Simulation summary

RbNaMgP₂O₇ (space group Pna2₁)
functional: r2SCAN shifted to the HSE06 gap
static index of refraction (electronic only): 1.50
clamped-ion dielectric permittivity ε(∞): 2.26
index of refraction at 589 nm: 1.51
double refraction at long wavelengths: 0.007
birefringence value (Δn) at λ = 589 nm: 0.007
reciprocal dispersive power: 81

MnOCl (space group P21/m)
functional: r2SCAN+U+rVV10 shifted to the HSE06 gap
static index of refraction (electronic only): 2.11
clamped-ion dielectric permittivity ε(∞): 4.44
index of refraction at 589 nm: 2.28
double refraction at long wavelengths: 0.400
birefringence value (Δn) at λ = 589 nm: 0.500
photon energy at which the direct absorption coefficient reaches 1 μm⁻¹: 2.36 eV

SrEu(OH)₂Br₂ (space group Cm)
functional: r2SCAN shifted to the HSE06 gap
static index of refraction (electronic only): 1.76
clamped-ion dielectric permittivity ε(∞): 3.10
index of refraction at 589 nm: 1.80
double refraction at long wavelengths: 0.042
birefringence value (Δn) at λ = 589 nm: 0.052
photon energy at which the direct absorption coefficient reaches 1 μm⁻¹: 3.14 eV

CdH₁₀C₈O₁₂ (space group P-1)
functional: r2SCAN+rVV10 shifted to the HSE06 gap
static index of refraction (electronic only): 1.76
clamped-ion dielectric permittivity ε(∞): 3.11
index of refraction at 589 nm: 1.82
double refraction at long wavelengths: 0.445
birefringence value (Δn) at λ = 589 nm: 0.504
reciprocal dispersive power: 19